PBE0-D3(BJ)//ωB97X-D3(BJ) predicts that the gas-phase ion-pair formation e⁻ + Hf(NH2)2(NMe2)2 → Hf(NH2)2(NMe2)⁺ + NMe2⁻ + e⁻ (remark: not checked against measurements) has a 0 K thermochemical threshold energy of 9.07 eV.

PBE0-D3(BJ)//ωB97X-D3(BJ) gives the gas-phase dissociative electron attachment e⁻ + Ga(CF3) → Ga⁻ + CF3 (remark: not checked against measurements; an atom's spin-orbit lowering may be too small) a 0 K thermochemical threshold energy of 2.30 eV.

PBE0-D3(BJ)//ωB97X-D3(BJ) gives the gas-phase dissociative electron attachment e⁻ + Hdmae → NMe2 + CH2CH2OH⁻ (parent molecule: 2-dimethylaminoethanol) (remark: not checked against measurements) a 0 K thermochemical threshold energy of 2.74 eV.

r2SCAN-D4//ωB97X-D3(BJ) predicts that the gas-phase DEA reaction e⁻ + OsI → Os⁻ + I (remark: not checked against measurements; an electronic state is unsure) has a 0 K thermochemical threshold energy of 1.62 eV.

ωB97M-V//ωB97X-D3(BJ) gives the gas-phase dissociative electron attachment e⁻ + MoEtCl → MoEt + Cl⁻ (remark: not checked against measurements) a 0 K thermochemical threshold energy of 0.90 eV.

B2GP-PLYP-D3(BJ)//ωB97X-D3(BJ) gives the gas-phase dissociative ionization e⁻ + TaCl3(NEtMe) → TaCl3⁺ + NEtMe + 2 e⁻ (remark: not checked against measurements) a 0 K thermochemical threshold energy of 11.50 eV.

r2SCAN-D4//ωB97X-D3(BJ) gives the gas-phase dissociative electron attachment e⁻ + In(MeCp)Me2 → In(MeCp)Me⁻ (rearranged) + CH3 (remark: not checked against measurements) a 0 K thermochemical threshold energy of 0.59 eV.

B2GP-PLYP-D3(BJ)//ωB97X-D3(BJ) gives the gas-phase ion-pair formation e⁻ + TiCpMe3 → TiCpMe2⁺ + CH3⁻ + e⁻ (remark: not checked against measurements) a 0 K thermochemical threshold energy of 9.02 eV.

CCSD(T)//ωB97X-D3(BJ) gives the gas-phase dissociative ionization e⁻ + PO(OH)2 → PO(OH)⁺ + OH + 2 e⁻ (remark: not checked against measurements) a 0 K thermochemical threshold energy of 13.31 eV.

r2SCAN-D4//ωB97X-D3(BJ) predicts that the gas-phase dissociative ionization e⁻ + RuCpH(CO) → RuH(CO)⁺ + Cp + 2 e⁻ (remark: not checked against measurements) has a 0 K thermochemical threshold energy of 11.80 eV.

r2SCAN-D4//ωB97X-D3(BJ) gives the gas-phase ion-pair formation e⁻ + InMe2(nPr) → InMe(nPr)⁺ + CH3⁻ + e⁻ (remark: not checked against measurements) a 0 K thermochemical threshold energy of 8.25 eV.

CCSD(T)//ωB97X-D3(BJ) gives dissociative electron capture by gaseous WH₂F₃ to give WHF₃⁻ and atomic hydrogen (remark: not checked against measurements; a ground state's spin is unsure) a 0 K thermochemical threshold energy of 0.59 eV.

CCSD(T)//ωB97X-D3(BJ) gives the gas-phase dissociative ionization e⁻ + C2H5I → CH2I + CH3⁺ + 2 e⁻ (parent molecule: iodoethane) a 0 K thermochemical threshold energy of 13.58 eV.

B2GP-PLYP-D3(BJ)//ωB97X-D3(BJ) gives the gas-phase dissociative electron attachment e⁻ + Ti(NMe2)(OH)3 → Ti(OH)3⁻ + NMe2 (remark: not checked against measurements) a 0 K thermochemical threshold energy of 2.96 eV.

CCSD(T)//ωB97X-D3(BJ) predicts that the H⁻ + C₂H₃⁺ ion-pair channel of gas-phase C₂H₄ under electron impact (parent molecule: ethylene) (remark: not checked against measurements) has a 0 K thermochemical threshold energy of 12.60 eV.

CCSD(T)//ωB97X-D3(BJ) predicts that fragmentation of a free GeO molecule into Ge⁺ + O⁻ by inelastic electron scattering (remark: not checked against measurements) has a 0 K thermochemical threshold energy of 13.20 eV.

ωB97M-V//ωB97X-D3(BJ) predicts that the dissociative attachment process e + BFCl → Cl⁻ + BF in the gas phase (remark: not checked against measurements) has a 0 K thermochemical threshold energy of -0.83 eV.

r2SCAN-D4//ωB97X-D3(BJ) predicts that the electron-impact fragmentation of C₂H₅ gas into the positive ion CH₃⁺ and the negative ion CH₂⁻ (parent molecule: ethyl radical) (remark: not checked against measurements) has a 0 K thermochemical threshold energy of 13.65 eV.

CCSD(T)//ωB97X-D3(BJ) gives the gas-phase dissociative ionization e⁻ + Zn(nBu) → Zn⁺ + nBu + 2 e⁻ (remark: not checked against measurements) a 0 K thermochemical threshold energy of 9.96 eV.

r2SCAN-D4//ωB97X-D3(BJ) gives the gas-phase dissociative ionization e⁻ + Co(SiCl3)(CO)3 → Co(CO)3⁺ + SiCl3 + 2 e⁻ (remark: not checked against measurements; the double hybrid and the other functionals disagree) a 0 K thermochemical threshold energy of 10.23 eV.

B2GP-PLYP-D3(BJ)//ωB97X-D3(BJ) gives the gas-phase EI fragmentation pathway Ti(GeH₃)Cl₃ + e⁻ → Ti(GeH₃)Cl₂ + Cl⁺ + 2e⁻ (remark: not checked against measurements) a 0 K thermochemical threshold energy of 17.30 eV.

ωB97M-V//ωB97X-D3(BJ) gives the gas-phase EI fragmentation pathway RhFCl₂ + e⁻ → RhFCl + Cl⁺ + 2e⁻ (remark: not checked against measurements) a 0 K thermochemical threshold energy of 14.86 eV.

r2SCAN-D4//ωB97X-D3(BJ) gives the gas-phase dissociative ionization e⁻ + WO2(OMe)2 → WO(OMe)2⁺ + O + 2 e⁻ (remark: not checked against measurements) a 0 K thermochemical threshold energy of 14.29 eV.

CCSD(T)//ωB97X-D3(BJ) gives the dissociative attachment process e + MoCl(CO)₃ → Cl⁻ + Mo(CO)₃ in the gas phase (remark: not checked against measurements) a 0 K thermochemical threshold energy of 0.07 eV.

r2SCAN-D4//ωB97X-D3(BJ) predicts that the gas-phase ion-pair formation e⁻ + [AlF3]2 → AlF3⁺ + AlF3⁻ + e⁻ (remark: not checked against measurements) has a 0 K thermochemical threshold energy of 14.86 eV.

CCSD(T)//ωB97X-D3(BJ) gives the dissociative attachment process e + SnHF₂ → F⁻ + SnHF in the gas phase (remark: not checked against measurements) a 0 K thermochemical threshold energy of 0.14 eV.

ωB97M-V//ωB97X-D3(BJ) gives the gas-phase ion-pair process e + Si₂Br₆ → SiBr₃⁺ + SiBr₃⁻ + e (parent molecule: hexabromodisilane) (remark: not checked against measurements) a 0 K thermochemical threshold energy of 7.51 eV.

CCSD(T)//ωB97X-D3(BJ) predicts that the gas-phase dissociative electron attachment e⁻ + Si(OEt) → Si + OEt⁻ (remark: not checked against measurements) has a 0 K thermochemical threshold energy of 2.89 eV.

r2SCAN-D4//ωB97X-D3(BJ) predicts that the gas-phase EI fragmentation pathway WF₆ + e⁻ → WF₅ + F⁺ + 2e⁻ (remark: not checked against measurements) has a 0 K thermochemical threshold energy of 22.94 eV.

B2GP-PLYP-D3(BJ)//ωB97X-D3(BJ) predicts that the gas-phase dissociative ionization e⁻ + InMe2(OiPr) → InMe(OiPr) + CH3⁺ + 2 e⁻ (remark: not checked against measurements) has a 0 K thermochemical threshold energy of 12.33 eV.

B2GP-PLYP-D3(BJ)//ωB97X-D3(BJ) gives the gas-phase dissociative electron attachment e⁻ + Se(NH2)(NEtMe) → Se(NEtMe)⁻ + NH2 (remark: not checked against measurements) a 0 K thermochemical threshold energy of 0.72 eV.

ωB97M-V//ωB97X-D3(BJ) predicts that the formation of the ScH(NH₂)⁺/H⁻ ion pair (cation rearranged) in electron collisions with free ScH₂(NH₂) molecules (remark: not checked against measurements; a ground state's spin is unsure) has a 0 K thermochemical threshold energy of 8.71 eV.